Calculated properties

compound, space group, system, method, remark, smallest-magnitude principal value of the ⁴⁷Ti hyperfine tensor [MHz], intermediate-magnitude principal value of the ⁴⁷Ti hyperfine tensor [MHz], ⁴⁷Ti principal hyperfine coupling constant (largest in magnitude) [MHz], core contribution to A_iso(⁴⁷Ti) [MHz]
monoclinic zirconia, P2₁/c, "Ge_Zr-Ti_Zr, charge +1, spin 1/2, about C1 symmetry, nucleus: Ti with 7 O at 1.84 to 2.44 Å, part of the defect, 2.02 Å from the atom with the most spin", HSE06, "transition-metal guests' couplings missed their lab check; a lower, rearranged state exists", 3.62, 4.28, 4.87, -1.66